Simulation summary

Task: estimate the HSE result for PdPtSi4 (R-3m).
Answer: electronic density of states near the Fermi level (within about 0.2 eV) 0.251 states/eV per atom

Q: What does r2SCAN+SOC give for the (11-20) face of WNb2CN2 (P-6m2) (thickness t = 7.3 Å)?
A: The electronic density of states near the Fermi level (within about 0.2 eV) is 0.500 states/eV per atom.

Task: estimate the r2SCAN+rVV10 result for the (010) face of CoTiAs (Pnma) (thickness t = 5.5 Å).
Answer: electronic density of states near the Fermi level (within about 0.2 eV) 1.115 states/eV per atom

Task: estimate the GGA-PBEsol result for the (0001) face of Sn4CuNi2 (R-3m) (thickness t = 8.6 Å).
Answer: electronic density of states near the Fermi level (within about 0.2 eV) 0.665 states/eV per atom

Q: What does r²SCAN give for a (110) film of MoP (about 8 Å thick, with As for the outermost P)?
A: The electronic density of states near the Fermi level (within about 0.2 eV) is 0.756 states/eV per atom.

Q: What does HSE12 give for the (100) face of InLa4Te3 (I4/mmm) (thickness t = 16.0 Å)?
A: The electronic density of states near the Fermi level (within about 0.2 eV) is 0.305 states/eV per atom.

Task: estimate the GGA-PBEsol result for a thin film exposing the (100) face of InScSr (with a thickness of about 7 Å, orientation given in the ordered crystal's own axes).
Answer: electronic density of states near the Fermi level (within about 0.2 eV) 1.115 states/eV per atom

Task: estimate the HISS result for CuPt3Sc3Ge2 (P-62m).
Answer: electronic density of states near the Fermi level (within about 0.2 eV) 0.324 states/eV per atom

Q: What does r2SCAN+rVV10 give for the (010) face of Co2Sc7S2 (Imm2) (thickness t = 13.5 Å)?
A: The electronic density of states near the Fermi level (within about 0.2 eV) is 0.868 states/eV per atom.

Task: estimate the r²SCAN result for BiZrY (P4/nmm).
Answer: electronic density of states near the Fermi level (within about 0.2 eV) 0.824 states/eV per atom

Task: estimate the HSE result for the (010) surface of Bi3SbTe2 (C2/c) (7.0 Å film).
Answer: electronic density of states near the Fermi level (within about 0.2 eV) 0.415 states/eV per atom

Q: What does MS1 give for a thin film exposing the (001) face of SnNi5As2 (thickness t ≈ 11 Å (ordered-cell indices), Sb substitution at the outermost As sites)?
A: The electronic density of states near the Fermi level (within about 0.2 eV) is 0.626 states/eV per atom.

Task: estimate the HSE result for the (001) face of Pt4CaGe2 (P42/mnm) (thickness t = 9.8 Å) (remark: doubtful).
Answer: electronic density of states near the Fermi level (within about 0.2 eV) 0.323 states/eV per atom

Task: estimate the GGA-PBEsol result for the (001) face of TaTi (P4/nmm) (thickness t = 12.9 Å).
Answer: electronic density of states near the Fermi level (within about 0.2 eV) 1.574 states/eV per atom

Task: estimate the TASK result for Sc2FeIn (P4/mmm).
Answer: electronic density of states near the Fermi level (within about 0.2 eV) 0.289 states/eV per atom and mean magnitude of the group velocity on the Fermi surface 5.514 10⁵ m/s

Task: estimate the vdW-DF-cx result for a thin film exposing the (0001) face of Ga2Mn2Si (thickness t ≈ 10 Å (ordered-cell indices), Al substitution at the outermost Ga sites).
Answer: electronic density of states near the Fermi level (within about 0.2 eV) 0.605 states/eV per atom, spin polarization around the Fermi energy 29.55 % and maximum spin magnetic moment on a single atom 2.730 Bohr magnetons

Task: estimate the r²SCAN result for the (110) face of ZnIr5Nb4 (P4/mmm) (thickness t = 8.1 Å).
Answer: electronic density of states near the Fermi level (within about 0.2 eV) 0.838 states/eV per atom

Q: What does SCAN+rVV10 give for the (001) surface of CeO (Fm-3m) (12.3 Å film)?
A: The electronic density of states near the Fermi level (within about 0.2 eV) is 1.408 states/eV per atom.

Q: What does r²SCAN give for AlCuNb (I4mm)?
A: The electronic density of states near the Fermi level (within about 0.2 eV) is 0.409 states/eV per atom and the mean magnitude of the group velocity on the Fermi surface is 5.027 10⁵ m/s.

Task: estimate the r2SCAN+rVV10 result for Al3ZnMg3Ge2 (P-62m).
Answer: electronic density of states near the Fermi level (within about 0.2 eV) 0.219 states/eV per atom

Task: estimate the r²SCAN result for the (001) face of Ag2Pd (Pnma) (thickness t = 9.1 Å).
Answer: electronic density of states near the Fermi level (within about 0.2 eV) 0.310 states/eV per atom

Task: estimate the r²SCAN result for the (110) face of IrV2Ti (Ama2) (thickness t = 7.8 Å).
Answer: electronic density of states near the Fermi level (within about 0.2 eV) 1.163 states/eV per atom

Task: estimate the HSE result for Ni2Co3Rh (P3m1).
Answer: electronic density of states near the Fermi level (within about 0.2 eV) 0.366 states/eV per atom, spin polarization around the Fermi energy -37.13 % and maximum spin magnetic moment on a single atom 2.073 Bohr magnetons

Q: What does MS-PBEl give for the (110) face of SnAg4 (I4/m) (thickness t = 13.8 Å)?
A: The electronic density of states near the Fermi level (within about 0.2 eV) is 0.309 states/eV per atom.